DFT results

| crystal | symmetry | system | method | remark | net spin moment [μ_B/atom] |
|---|---|---|---|---|---|
| Fe2AlB2 | Cmmm | (100) surface, 4.3 Å film | DFT (PBEsol) | - | 0.53 |
| B2 CoFe | Pm$\bar{3}$m | (1 1 0) surface, film thickness 10.0 Å | DFT (PBEsol) | - | 2.24 |
| L12 Fe$_{3}$Ga | Pm$\bar{3}$m | (1 1 1) surface, film thickness 4.2 Å | DFT (PBE) | - | 1.87 |
| Co$_{2}$AgCu | Cm | (0 1 0) surface, film thickness 5.2 Å | DFT (PBEsol) | - | 0.88 |
| LaCo$_{2}$Ni$_{2}$Zn | Ama2 | - | optB88-vdW | - | 0.36 |
| HfTaCrN$_{3}$ | Imm2 | (0 1 0) surface, film thickness 8.7 Å | DFT (PBEsol) | - | 0.28 |
| L12 PtNi$_{3}$ | Pm$\bar{3}$m | (1 1 1) surface, film thickness 8.3 Å | DFT (PBEsol) | - | 0.63 |
| IrCo | R$\bar{3}$m | (11$\bar{2}$0) surface, film thickness 4.0 Å | DFT (PBE) | not the ground state | 0.91 |
| IrCoCdSi | P4mm | - | r2SCAN meta-GGA | - | 0.20 |
| Sr2RuNbO6 | I4/m | - | RPBE | - | 0.10 |
| güggenite (MgCu$_{2}$O$_{3}$) | - | - | DFT (PBE) | doubtful | 0.05 |
| MnFeCo$_{6}$Si$_{8}$ | R3 | - | revPBE | - | 0.15 |